DFT results

## diamond(100)-(2×1), with one H on each dimer atom, after replacing 11.9 H per nm² by Br, removal of one surface atom as CBr2(g), 1.01 nm² supercell
r2SCAN+rVV10 results
remark: not checked against measurements; a rebuilt layer, which a real surface needn't reach; an upper bound
removal energy (at the easiest site found, with any ligands taken from the surface): 6.09 eV

## fluorinated anatase TiO2(101), with 5.2 terminal F and 5.2 bridging F per nm², after adsorbing 5.2 HF per nm², removal of one surface atom as TiF4(g), 1.16 nm² supercell
HSE06//r2SCAN+rVV10 results
remark: not checked against measurements; a rebuilt layer, which a real surface needn't reach; an upper bound
removal energy (at the easiest site found, with any ligands taken from the surface): 3.07 eV

## N-covered Si(100) at 13.5 N atoms/nm², starting from the clean p(2×2) buckled-dimer surface, removal of one surface atom as Si(g), 1.18 nm² supercell
RPBE//r2SCAN+rVV10 results
remark: not checked against measurements; a rebuilt layer, which a real surface needn't reach; an upper bound
removal energy (at the easiest site found, with any ligands taken from the surface): 4.91 eV

## copper (100) surface, bare before adsorption, with 15.8 × 10¹⁴ F atoms/cm² adsorbed, removal of one surface atom as CuF(g), 1.01 nm² supercell
r2SCAN+rVV10 results
remark: not checked against measurements; a rebuilt layer, which a real surface needn't reach; an upper bound
removal energy (at the easiest site found, with any ligands taken from the surface): 3.36 eV

## bare TiO2-terminated tetragonal SrTiO3(001) after adsorption of 14.9 HF per nm², removal of one surface atom as SrF2(g), 1.21 nm² supercell
HSE06//r2SCAN+rVV10 results
remark: not checked against measurements; a rebuilt layer, which a real surface needn't reach; an upper bound
removal energy (at the easiest site found, with any ligands taken from the surface): 4.35 eV

## restructured form of adsorbate-free C54-TiSi2(001) after adsorbing 7.7 I per nm², removal of one surface atom as SiI4(g), 1.57 nm² supercell
rev-vdW-DF2//r2SCAN+rVV10 results
remark: not checked against measurements; a rebuilt layer, which a real surface needn't reach; an upper bound
removal energy (at the easiest site found, with any ligands taken from the surface): 2.39 eV

## initially clean AlN(10-10) after adsorption of 6.5 F atoms per nm², removal of one surface atom as AlF3(g), 0.93 nm² supercell
RPBE//r2SCAN+rVV10 results
remark: not checked against measurements; a rebuilt layer, which a real surface needn't reach; an upper bound
removal energy (at the easiest site found, with any ligands taken from the surface): 6.61 eV

## (2×1) Ge(100) with H on every dimer atom, one each, after 1.6 nm⁻² of the H is displaced by Cl, removal of one surface atom as GeCl(g), 1.28 nm² supercell
rev-vdW-DF2//r2SCAN+rVV10 results
remark: not checked against measurements; an upper bound
removal energy (at the easiest site found, with any ligands taken from the surface): 4.42 eV

## palladium (111) surface, bare before adsorption, with 15.3 × 10¹⁴ Cl atoms/cm² adsorbed, removal of one surface atom as Pd(g), 0.79 nm² supercell
r2SCAN+rVV10 results
remark: not checked against measurements; a rebuilt layer, which a real surface needn't reach; an upper bound; its electronic state is in doubt; r2SCAN+rVV10's magnetism here may be an artefact
removal energy (at the easiest site found, with any ligands taken from the surface): 4.49 eV

## 4H-SiC(000-1), with one H on each top C atom, after adsorbing 24.4 O per nm², removal of one surface atom as SiO(g), 0.98 nm² cell
rev-vdW-DF2//r2SCAN+rVV10 results
remark: not checked against measurements; a rebuilt layer, which a real surface needn't reach; an upper bound; on the hexagonally stacked one of this polytype's two terraces
removal energy (at the easiest site found, with any ligands taken from the surface): 7.45 eV

## ruthenium (10-10) surface, bare before adsorption, with 2.2 × 10¹⁴ H atoms/cm² adsorbed, removal of one surface atom as Ru(g), 0.92 nm² supercell
RPBE//r2SCAN+rVV10 results
remark: not checked against measurements; an upper bound; its electronic state is in doubt; r2SCAN+rVV10's magnetism here may be an artefact
removal energy (at the easiest site found, with any ligands taken from the surface): 6.99 eV

## initially bare W(110), after adsorbing 10.6 S per nm², removal of one surface atom as W(g), 0.85 nm² cell
rev-vdW-DF2//r2SCAN+rVV10 results
remark: not checked against measurements; an upper bound
removal energy (at the easiest site found, with any ligands taken from the surface): 9.34 eV

## initially clean α-MoO3(010) surface after adsorption of 3.1 HCl molecules per nm², removal of one surface atom as H2O(g), 1.29 nm² supercell
RPBE//r2SCAN+rVV10 results
remark: not checked against measurements; a rebuilt layer, which a real surface needn't reach; an upper bound; the slab may be too thin
removal energy (at the easiest site found, with any ligands taken from the surface): 0.42 eV

## amorphous Si2N2O functionalized with 1.7 NH2, 3.4 OH and 3.4 NH nm⁻², plus 6.8 adsorbed HCl nm⁻², removal of one surface atom as H2O(g), 1.18 nm² supercell
RPBE//r2SCAN+rVV10 results
remark: not checked against measurements; a rebuilt layer, which a real surface needn't reach; an upper bound; one patch of a glass that a learned potential made; the starting surface has a lower form
removal energy (at the easiest site found, with any ligands taken from the surface): 1.40 eV

## initially bare a-InGaZnO4 after replacement of 3.4 O/nm² with F (2 F per O replaced), removal of one surface atom as GaF3(g), 1.16 nm² supercell
r2SCAN+rVV10 results
remark: not checked against measurements; a rebuilt layer, which a real surface needn't reach; an upper bound; one patch of a glass that a learned potential made
removal energy (at the easiest site found, with any ligands taken from the surface): 6.18 eV

## Si0.5Ge0.5(100)-(2×1):H surface (one H on each dimer atom) with 13.1 O per nm² then adsorbed, removal of one surface atom as SiO(g), 1.23 nm² supercell
r2SCAN+rVV10 results
remark: not checked against measurements; a rebuilt layer, which a real surface needn't reach; an upper bound; one random arrangement of the alloy
removal energy (at the easiest site found, with any ligands taken from the surface): 4.83 eV

## initially bare rutile GeO2(110), after replacing 3.7 O per nm² by 2 Cl each, removal of one surface atom as GeCl4(g), 1.07 nm² cell
HSE06//r2SCAN+rVV10 results
remark: not checked against measurements; an upper bound; sensitive to the slab's thickness
removal energy (at the easiest site found, with any ligands taken from the surface): 0.20 eV

## β-Si3N4(0001) surface bearing 6.0 OH and 6.0 NH per nm², with 2.7 HCl per nm² adsorbed, removal of one surface atom as NH3(g), 1.50 nm² supercell
RPBE//r2SCAN+rVV10 results
remark: not checked against measurements; a rebuilt layer, which a real surface needn't reach; an upper bound; the starting surface has a lower form
removal energy (at the easiest site found, with any ligands taken from the surface): 0.88 eV

## initially bare Co(0001), after adsorbing 6.3 Cl per nm², removal of one surface atom as Co(g), 0.63 nm² cell
RPBE//r2SCAN+rVV10 results
remark: not checked against measurements; an upper bound
removal energy (at the easiest site found, with any ligands taken from the surface): 5.14 eV

## initially bare Rh(111), after adsorbing 12.1 N per nm², removal of one surface atom as Rh(g), 0.75 nm² cell
RPBE//r2SCAN+rVV10 results
remark: not checked against measurements; a rebuilt layer, which a real surface needn't reach; an upper bound; r2SCAN+rVV10's magnetism here may be an artefact
removal energy (at the easiest site found, with any ligands taken from the surface): 5.73 eV

## initially bare a-Al2O3 after replacement of 5.4 O/nm² with Cl (2 Cl per O replaced), removal of one surface atom as AlCl3(g), 1.11 nm² supercell
r2SCAN+rVV10 results
remark: not checked against measurements; a rebuilt layer, which a real surface needn't reach; an upper bound; one patch of a glass that a learned potential made
removal energy (at the easiest site found, with any ligands taken from the surface): 2.77 eV

## initially bare InP(110), after adsorbing 10.9 Br per nm², removal of one surface atom as InBr3(g), 1.47 nm² cell
rev-vdW-DF2//r2SCAN+rVV10 results
remark: not checked against measurements; a rebuilt layer, which a real surface needn't reach; an upper bound
removal energy (at the easiest site found, with any ligands taken from the surface): 1.94 eV

## gold (100) surface, bare before adsorption, with 11.9 × 10¹⁴ Cl atoms/cm² adsorbed, removal of one surface atom as AuCl(g), 1.34 nm² supercell
rev-vdW-DF2//r2SCAN+rVV10 results
remark: not checked against measurements; a rebuilt layer, which a real surface needn't reach; an upper bound
removal energy (at the easiest site found, with any ligands taken from the surface): 2.26 eV

## initially bare Mo(100), after adsorbing 10.1 H per nm², removal of one surface atom as Mo(g), 0.79 nm² cell
RPBE//r2SCAN+rVV10 results
remark: not checked against measurements; an upper bound; r2SCAN+rVV10's magnetism here may be an artefact
removal energy (at the easiest site found, with any ligands taken from the surface): 5.98 eV

## aluminum (100) surface, bare before adsorption, with 3.1 × 10¹⁴ I atoms/cm² adsorbed, removal of one surface atom as AlI3(g), 1.27 nm² supercell
r2SCAN+rVV10 results
remark: not checked against measurements; a rebuilt layer, which a real surface needn't reach; an upper bound
removal energy (at the easiest site found, with any ligands taken from the surface): 2.21 eV